At the a mean-field microkinetic model on r²SCAN+rVV10//rev-vdW-DF2 (worse than guessing on published processes) level, thermal ALD of IrSi on Si-terminated IrSi(011) (b < a < c setting) using sequential IrH(PF3)4, Si2Cl6 and H2 pulses (doses: 10 Pa for 2 s then 100 Pa for 10 s then 100 Pa for 10 s, with 5 s purges) (remark: this model missed its lab check; growth from the precursor alone may be false; some by-products' volatility is assumed; saturation is unsure, as dense layers rebuild the surface; no growth of IrSi, with solid IrP2 favoured; that may be false, as this functional puts deposition too far uphill; not yet steady) shows a net GPC (Ir, 200 °C) of 0.00 atoms/nm², a net GPC (Si, 200 °C) of 0.00 atoms/nm², a net GPC (Ir, 300 °C) of 0.00 atoms/nm², a net GPC (Si, 300 °C) of 0.00 atoms/nm², a net GPC (Ir, 400 °C) of 0.044 atoms/nm² and a net GPC (Si, 400 °C) of 0.046 atoms/nm². At the a mean-field microkinetic model on optB88-vdW//rev-vdW-DF2 (worse than guessing on published processes) level, Ir(Me-amd)(CO)2-based thermal ALD of iridium on iridium (111) with (CH3)3CNH2 as the second reactant (doses: 10 Pa for 2 s then 100 Pa for 10 s, with 5 s purges, Me-amd: N,N'-dimethylacetamidinate) (remark: this model missed its lab check; the model has no sink for the precursor's carbon, so any that stays limits growth; unlimited, CVD-like growth from an endless supply of gas, with solid C favoured) shows a net GPC (Ir, 300 °C) of 13 atoms/nm² and a net GPC (Ir, 400 °C) of 340 atoms/nm².